Calculated properties

r2SCAN meta-GGA gives LaMg6Ag2 (P4/mmm) a volume of 23 Å³ per atom.

r2SCAN meta-GGA gives MgAs4 (P41212) a bulk over shear modulus of 1.61, a longitudinal sound speed of 4.43 km/s, a transverse sound speed of 2.58 km/s, a mean sound speed of 2.87 km/s, a Debye temperature of 298 K and a minimum lattice thermal conductivity of 0.65 W/(m K).

r²SCAN+rVV10 predicts that tetragonal CaIn₂Te₄ (calcium indium telluride) (#97) has an electron mass (in the ab plane) of 0.25 m_e and an electron mass (along c) of 0.23 m_e.

r2SCAN meta-GGA predicts that ZrTiNi2 (P21/m) has a mean interband ε2 from 800 to 2500 nm of 44.

r2SCAN meta-GGA predicts that the 57Fe Mössbauer spectrum of Li4FeH6 (Im-3m) has an isomer shift against α-iron (Fe) of 0.04 mm/s and a quadrupole splitting (Fe) of 0.00 mm/s.

r²SCAN+U gives tetragonal Rb₂KCrF₆ (rubidium potassium chromium fluoride) (#87) an other spins edge below the valence band top of 2.34 eV and an other spins edge above the conduction band bottom of 0.86 eV.

HSE06 hybrid DFT gives TlRu(SO4)2 (C2/m) a sizes of the largest moments within atomic spheres (Ru) of 0.65 μB.

r²SCAN shifted to the HSE06 gap predicts that SrAg2SnF8 (P2/m) has an onset of direct absorption at 1 per μm of 4.11 eV, a calculated onset above band gap of 0.83 eV, an onset of direct absorption at 10 per μm of 7.15 eV, a direct absorption at 589 nm of 0.00 per μm and an efficiency of an ideal solar cell 0.5 μm thick by direct absorption of 0.4 %.

r2SCAN meta-GGA predicts that cubic Fr₂RbInF₆ (francium rubidium indium fluoride) (#225) has an electron density of states mass of 0.44 m_e, an effective density of conduction states at 300 K of 7.3e+18 per cm³, a distance to the next conduction band of 2.51 eV, a hole mass of 2.9 m_e, a hole density of states mass of 17 m_e and an effective density of valence states at 300 K of 1.8e+21 per cm³.

r²SCAN+U gives MnMgO₃ ilmenite a gap slope with pressure of 20.7 meV/GPa, a calculated gap slope with log volume of -3.74 eV, a calculated least direct gap slope with log volume of -3.93 eV, a log moment slope with log volume of 0.41 and a hydrostatic bulk modulus of 181 GPa.

HSE06 hybrid DFT gives orthorhombic Mg₂ZnF₆ (magnesium zinc fluoride) (#58) a calculated least direct gap of 7.96 eV and a calculated band gap with spin-orbit coupling of 7.89 eV.

r2SCAN meta-GGA predicts that monoclinic intermetallic Sr₄AuSn (#15) has a field gradient Vzz (Sn) of 9.39 ×10²¹ V/m² and a field gradient's asymmetry (Sn) of 0.02.

r2SCAN meta-GGA gives trigonal TiHf₃C₂Se₂ (#156) a reflectance (450 nm) of 34 %, a reflectance (550 nm) of 42 %, a reflectance (633 nm) of 51 % and a reflectance (650 nm) of 52 %.

r²SCAN+U predicts that monoclinic BaNbV₂O₈ (barium niobium vanadium oxide) (#12) has an electrons per atom (filled shells, Ba 5p) of 5.9, a band centre from the Fermi level (filled shells, Ba 5p) of -13.46 eV, an electrons per atom (filled shells, Nb 4d) of 2.6, a band centre from the Fermi level (filled shells, Nb 4d) of -6.32 eV, an electrons per atom (filled shells, V 3d) of 3.0 and a band centre from the Fermi level (filled shells, V 3d) of -5.81 eV.

r2SCAN meta-GGA predicts that cubic intermetallic Ru₂ZnSn (#225) (remark: metallic, and in good metals electrons carry most of the heat) has a bulk over shear modulus of 2.30, a longitudinal sound speed of 5.46 km/s, a transverse sound speed of 2.87 km/s, a mean sound speed of 3.21 km/s, a Debye temperature of 388 K and a minimum lattice thermal conductivity of 1.0 W/(m K).

r2SCAN meta-GGA predicts that hexagonal Hf₃PdAl₃Si₂ (hafnium palladium aluminum silicide) (#189) has a mean Bader basin volume (Hf) of 14.9 Å³, a mean Bader basin volume (Pd) of 27.8 Å³, a mean Bader basin volume (Al) of 8.6 Å³ and a mean Bader basin volume (Si) of 25.1 Å³.